formula & space group & method & electrons per atom (filled shells, K 3p) & band centre from the valence band top (filled shells, K 3p) [eV] & electrons per atom (filled shells, Si 3p) & band centre from the valence band top (filled shells, Si 3p) [eV] & electrons per atom (filled shells, O 2p) & band centre from the valence band top (filled shells, O 2p) [eV] \\
\hline
KCa$_{7}$Si$_{3}$O$_{12}$F$_{3}$ & P31c & r2SCAN & 6.0 & -11.74 & 0.9 & -3.29 & 5.3 & -1.74 \\